Computed values

Calculations on a lanthanum-on-strontium substitution in Sr₂Pt₃AgAl₄ in No. 115 (on 1 of 8 sublattice sites) with SOGGA yield an energy of substitution of -0.67 eV. With r2SCAN+rVV10, we obtain for an indium-on-aluminum substitution in Cr₄AlB₆ MAB phase (on 1 of 4 sublattice sites) an energy of substitution of 2.08 eV. Calculations on a niobium-on-tantalum substitution in TaRhSi in No. 62 (on 1 of 8 sublattice sites) with DFT-HSE06 yield an energy of substitution of -0.12 eV. With DFT-r2SCAN, we obtain for Y substituting for Ba in BaZrAs2O8 in C2/m (1 in 4) an energy of substitution of 1.81 eV.